Calculated properties

crystal & space group & functional & remark & log-log slope of magnetic moment versus volume & bulk modulus B [GPa] \\
\hline
Al$_{20}$V$_2$Gd & Fd$\bar{3}$m & r2SCAN & - & 0.03 & 100 \\
Fe2TmGe2 & I4/mmm, No. 139 & r2SCAN & 4f moments left out & 0.57 & 119 \\
Eu3Ga2P4 & C2/c & r2SCAN & - & 0.00 & 55.7 \\
Ru$_5$Mn$_2$Cr & Cm & r2SCAN & - & 1.63 & 208 \\
Al$_2$Ti$_6$N & P$\bar{3}$m1 & r2SCAN & - & 1.86 & 136 \\
Co$_4$FeSc & F$\bar{4}$3m & r2SCAN & - & 0.65 & 165 \\
EuSi6 & Cmcm & r2SCAN & - & 0.07 & 82.5 \\
MoCr4Ir & F-43m & r2SCAN & - & 30.6 & 245 \\
Y4Sc & I4/mmm & r2SCAN & - & 0.44 & 41.3 \\
TiTa2Te4 & C2/m & r2SCAN & - & 0.79 & 70.8 \\
Fe$_4$TiY & F$\bar{4}$3m & r2SCAN & - & 0.85 & 120 \\
Ca$_5$Al$_2$Bi & I4/mcm & r2SCAN & - & -0.30 & 30.5 \\
Rh$_4$NiY$_2$P$_3$ & P$\bar{4}$m2 & r2SCAN & - & 3.67 & 179 \\
ZrMg$_4$Y$_5$ & P4/mmm & r2SCAN & - & 1.49 & 45.7 \\
RuFe$_3$Zr$_4$ & P4/mmm & r2SCAN & - & 3.09 & 142 \\
Rh$_3$FeZr$_8$ & C222 & r2SCAN & - & 2.03 & 121 \\
In$_2$TiMg & P4/mmm & r2SCAN & - & 1.53 & 72.6 \\
V$_4$AgS$_8$ & Pm & r2SCAN+rVV10 & - & 1.69 & 48.8 \\
Ti2CoRh2CuAl2 & P-4m2 & r2SCAN & - & 1.17 & 183 \\
Co$_2$MgY$_2$ & C2/c & r2SCAN & - & 1.99 & 55.3 \\
Pt$_6$Ni$_5$Mo & Cmmm & r2SCAN & - & 2.08 & 242 \\
V$_9$O$_{17}$ & P1 & r2SCAN+U & - & 0.21 & 199 \\
RuMnLaSi$_2$ & I$\bar{4}$m2 & r2SCAN & - & 0.85 & 118 \\
FeMnCaP$_2$ & I$\bar{4}$m2 & r2SCAN & - & 0.92 & 41.2 \\
FeNiIrGa & F-43m & r2SCAN & - & 0.69 & 212 \\
Co$_4$TaZr & F$\bar{4}$3m & r2SCAN & - & 1.56 & 200 \\
Sc5Zn4In & P4/mmm & r2SCAN & - & 0.71 & 80.2 \\
C15 Co$_2$Yb & - & r2SCAN & - & 0.65 & 117 \\
Sc2As & P4/nmm & r2SCAN & - & 1.51 & 88.6 \\
FeCu2Al4 & I4/mmm & r2SCAN & - & 1.64 & 119 \\
Pt$_3$Pd$_3$Mn$_2$ & Pmmm & r2SCAN & - & 0.34 & 190 \\
Cr$_3$In$_2$O$_8$ & C2/m & r2SCAN+U & - & 0.36 & 185 \\